{"formula": "amorphous In-Zn oxide (In:Zn = 5:1)", "case": "O atom (neighbours In at 2.01 Å (which has 5 O), In at 2.02 Å (6 O), In at 2.08 Å (6 O); 2.73 Å from the defect) at interstitial H (charge -1; as H on metal; nearest metals In at 1.9 Å, In at 1.9 Å, In at 3.1 Å, In at 3.3 Å and Zn at 3.4 Å)", "xc": "HSE06 on r²SCAN geometries", "remark": "such values missed their lab check; a learned potential made the glass; usually not the lowest form at this charge", "quadrupole coupling C_Q of ¹⁷O [MHz]": 5.10, "field-gradient asymmetry η": 0.10}
{"formula": "amorphous Ga-Zn oxide (Ga:Zn = 5:1)", "case": "O atom (bonded to 3 Ga; 3.71 Å from the defect) at interstitial H (charge -1; as H on metal; nearest metals Ga at 1.6 Å, Ga at 2.3 Å, Ga at 2.8 Å, Ga at 2.9 Å and Zn at 3.0 Å)", "xc": "LAK on r²SCAN geometries", "remark": "such values missed their lab check; a learned potential made the glass; usually not the lowest form at this charge", "quadrupole coupling C_Q of ¹⁷O [MHz]": 5.82}
{"formula": "a-GaZnO (Ga:Zn = 2:1)", "case": "O atom (bonded to 2 Ga and 1 Zn; 2.90 Å from the defect) at interstitial H (charge -1; as H on metal; nearest metals Zn at 1.7 Å, Zn at 1.7 Å, Ga at 2.5 Å, Ga at 3.1 Å and Ga at 3.3 Å)", "xc": "LAK on r²SCAN geometries", "remark": "such values missed their lab check; a learned potential made the glass; usually not the lowest form at this charge; includes a lasting rearrangement of the glass", "quadrupole coupling C_Q of ¹⁷O [MHz]": 5.22}
{"formula": "amorphous 3:2:1 indium-gallium-zinc oxide", "case": "O atom (bonded to 1 In and 2 Ga; 2.79 Å from the defect) at interstitial H (charge -1; as H on metal; nearest metals Ga at 1.6 Å, Zn at 1.8 Å, Ga at 2.9 Å, Ga at 3.2 Å and In at 3.4 Å)", "xc": "HSE06 on r²SCAN geometries", "remark": "such values missed their lab check; a learned potential made the glass; usually not the lowest form at this charge", "quadrupole coupling C_Q of ¹⁷O [MHz]": 6.60}
{"formula": "a-InGaO (In:Ga = 1:5)", "case": "O atom (bonded to 3 Ga; 3.57 Å from the defect) at an O vacancy (charge +2; the missing O was bonded to 3 Ga; nearest metals Ga at 1.4 Å, Ga at 2.2 Å, Ga at 2.4 Å, Ga at 3.4 Å and Ga at 3.5 Å)", "xc": "DFT (r2SCAN)", "remark": "such values missed their lab check; a learned potential made the glass; the structure isn't a minimum in HSE06; includes a lasting rearrangement of the glass", "quadrupole coupling C_Q of ¹⁷O [MHz]": 5.82, "field-gradient asymmetry η": 0.39}
{"formula": "a-InZnO (In:Zn = 1:5)", "case": "O atom (bonded to 4 Zn; 2.69 Å from the defect) at interstitial H (charge -1; as H on metal; nearest metals Zn at 1.6 Å, Zn at 1.9 Å, Zn at 2.1 Å, Zn at 3.0 Å and Zn at 3.1 Å)", "xc": "LAK on r²SCAN geometries", "remark": "such values missed their lab check; a learned potential made the glass; usually not the lowest form at this charge", "quadrupole coupling C_Q of ¹⁷O [MHz]": 2.22}
{"formula": "amorphous In-Ga-Zn oxide (In:Ga:Zn = 1:4:1)", "case": "O atom (bonded to 1 In and 2 Ga; 1.92 Å from the defect) at an O vacancy with one H 2.5 Å away (charge +1; as H on metal; the missing O was bonded to 3 Ga; the metals nearest to the vacant site are Ga at 1.8 Å, Ga at 2.2 Å, Ga at 2.3 Å, Zn at 2.8 Å and Ga at 3.1 Å)", "xc": "DFT (r2SCAN)", "remark": "such values missed their lab check; a learned potential made the glass", "quadrupole coupling C_Q of ¹⁷O [MHz]": 5.69, "field-gradient asymmetry η": 0.56}
{"formula": "amorphous InGaZnO4 quenched at 3 K/ps", "case": "O atom (bonded to 3 In and 1 Ga; 2.52 Å from the defect) at an O vacancy with one H 2.1 Å away (charge -1; as H on metal; the missing O was bonded to 2 In, 1 Ga and 1 Zn; the metals nearest to the vacant site are In at 1.3 Å, In at 2.1 Å, Ga at 2.3 Å, Zn at 2.7 Å and Ga at 3.4 Å)", "xc": "DFT (r2SCAN)", "remark": "such values missed their lab check; a learned potential made the glass; metals trap two of the electrons, and in HSE06 such forms are almost never as stable as charge +1", "quadrupole coupling C_Q of ¹⁷O [MHz]": -3.15, "field-gradient asymmetry η": 0.39}
{"formula": "amorphous In-Ga-Zn oxide (In:Ga:Zn = 2:3:1)", "case": "O atom (bonded to 1 In and 2 Ga; 3.50 Å from the defect) at an O vacancy with one H 2.9 Å away (charge -1; as H on metal; the missing O was bonded to 2 In and 2 Ga; the metals nearest to the vacant site are Zn at 0.9 Å, In at 2.2 Å, In at 2.4 Å, Ga at 2.6 Å and Zn at 3.4 Å)", "xc": "DFT (r2SCAN)", "remark": "such values missed their lab check; a learned potential made the glass; metals trap two of the electrons, and in HSE06 such forms are almost never as stable as charge +1", "quadrupole coupling C_Q of ¹⁷O [MHz]": 5.99, "field-gradient asymmetry η": 0.09}
{"formula": "amorphous In-Ga-Zn oxide (In:Ga:Zn = 5:1:6)", "case": "O atom (bonded to 1 Ga and 2 Zn; 3.59 Å from the defect) at an O vacancy (charge +2; the missing O was bonded to 4 Zn; nearest metals Zn at 2.5 Å, Zn at 2.6 Å, Zn at 2.6 Å, Zn at 2.9 Å and Zn at 3.0 Å)", "xc": "HSE06 on r²SCAN geometries", "remark": "such values missed their lab check; a learned potential made the glass", "quadrupole coupling C_Q of ¹⁷O [MHz]": 6.11}
{"formula": "amorphous In-Zn oxide (In:Zn = 1:2)", "case": "O atom (bonded to 1 In and 3 Zn; 3.16 Å from the defect) at an O vacancy (charge +2; the missing O was bonded to 1 In and 3 Zn; nearest metals Zn at 2.5 Å, In at 2.8 Å, Zn at 2.9 Å, Zn at 3.0 Å and Zn at 3.1 Å)", "xc": "DFT (r2SCAN)", "remark": "such values missed their lab check; a learned potential made the glass", "quadrupole coupling C_Q of ¹⁷O [MHz]": 2.00, "field-gradient asymmetry η": 0.72}
{"formula": "a-InZnO (In:Zn = 2:1)", "case": "O atom (bonded to 3 In and 2 Zn at 2.11 to 2.39 Å), undefected host, quenched structure no. 4", "xc": "DFT (r2SCAN)", "remark": "such values missed their lab check; a learned potential made the glass", "quadrupole coupling C_Q of ¹⁷O [MHz]": 1.87, "field-gradient asymmetry η": 0.22}